DFT results

GGA-PBEsol predicts that monoclinic CoCuCr2O8 in C2/m, no. 12 (remark: doubtful: the cell and its end members may not have kept one structure) has an energy of mixing from CuCrO4 and CoCrO4 in the Cmcm structure of -43.04 meV/atom.
LDA predicts that a (101)-oriented tetragonal MoPt surface in P4/mmm, no. 123 (t_film = 11.3 Å) (remark: doubtful: it includes the strain energy of another functional's geometry) has a surface energy of 2.6 J/m2.
In the lab, ZnS (P63mc) shows a band gap of 3.85 eV (4H). HSE predicts that 4H-zinc sulphide has a computed widest gap near the Fermi level of 3.330 eV and a computed gap between filled and empty levels of 3.330 eV.
r2SCAN+rVV10+SOC gives alpha-SnO in P4/nmm a density of states within about 0.4 eV of the Fermi level of 0.042 states/eV per atom.
r2SCAN+rVV10 predicts that an As-for-Te substitution in a sheet of WSTe (1 out of 12) has a substitution energy of 0.8 eV.
GGA-PBEsol predicts that the (10-10) surface of YNi2Ge in P63/mmc (7.0 Å film) has a density of states within about 0.2 eV of the Fermi level of 0.759 states/eV per atom.
GGA-PBEsol gives a (001) film of Mg3PdIn (about 9 Å thick (on the ordered crystal's own axes), with Sn for the outermost In) (remark: doubtful) a work function of 4.1 eV.
PET-MAD-S 1.6+D3(BJ) (machine-learned potential) gives a two-dimensional (2D) nanosheet of monoclinic copper aluminum ditelluride (CuAlTe2) in Pm, no. 6 (layer count 1) a cleavage energy of 0.3 J/m2.
GGA-PBEsol predicts that a Ta-for-Mo substitution in rhombohedral MgMoF6 in R-3, no. 148 (1 out of 4) has a lattice constant a of 5.531 Å, a lattice constant c of 13.62 Å, a mean distance from the doped site to its 6 nearest neighbours of 1.905 Å and a change in volume per atom of -0.755 %.
PBEsol+SOC gives the (10-10) surface of NpIrSn in P-62m (6.3 Å film) a surface energy of 1.6 J/m2.
mBEEF predicts that the (110) surface of Heusler ScPd2Al in Fm-3m (6.7 Å film) has a computed band gap of 0.0 eV.
r²SCAN gives a (10-10)-oriented rhombohedral Y4Ag2ZnAl surface in R-3m, no. 166 (t_film = 4.4 Å) a work function of 3.2 eV.
r2SCAN+SOC gives a neutral Cu-site vacancy in tetragonal ZrIr2Cu in P4/mmm, no. 123 (32-site supercell, all Δμ = 0 relative to the elemental phases) a defect formation energy of 1.9 eV.
GGA-PBEsol gives a (11-20)-oriented hexagonal SrMgZn surface in P-6m2, no. 187 (t_film = 4.8 Å) a computed band gap of 0.0 eV.
SCAN+rVV10 predicts that a neutral F interstitial in Ga4AlP4As in I-4 (30-atom cell, from the pure elements) (remark: doubtful: it includes the strain energy of another functional's geometry) has a defect formation energy of -1.3 eV.
r²SCAN predicts that a neutral Se vacancy (site 2 of 2) in Pb3S2Se in Cm (36-atom cell) has a mean outward shift of the defect site's first shell of neighbours of -0.122 Å and a largest shift of a host atom of 0.564 Å.
r²SCAN predicts that CoMnS3 in P21/m (remark: doubtful) has a volume of 16 Å³/atom.
r²SCAN gives a neutral Mg-site vacancy in trigonal MgLaPt in P31m, no. 157 (calculated in a cell of 27 atoms) a mean outward shift of the defect site's first shell of neighbours of 0.009 Å and a largest shift of a host atom of 0.208 Å.
r²SCAN predicts that a neutral Y-site vacancy in monoclinic K2YScTe4 in P2/m, no. 10 (32-site supercell, all Δμ = 0 relative to the elemental phases) has a defect formation energy of 7.2 eV.
r2SCAN+SOC predicts that tetragonal Ag8Ga in I4/mmm, no. 139 (remark: doubtful: it includes the strain energy of another functional's geometry) has an energy of formation of 0.0 eV/atom.
MS1 gives CuAsO2 in P-1 a computed band gap of 1.3 eV.
HSE predicts that a (110)-oriented tetragonal V8Co surface in I4/mmm, no. 139 (t_film = 6.2 Å) (remark: doubtful: it includes the strain energy of another functional's geometry) has a surface energy of 3.1 J/m2.
HSE gives orthorhombic La3Pt2NiZnSn2 in Amm2, no. 38 (remark: doubtful: it includes the strain energy of another functional's geometry) an energy of formation of -1.0 eV/atom.
r2SCAN+rVV10 gives a Ru-for-As substitution (6-fold site) in monoclinic arsenic selenide (As2Se3) in C2/m, no. 12 (1 out of 12) a substitution energy of -0.4 eV.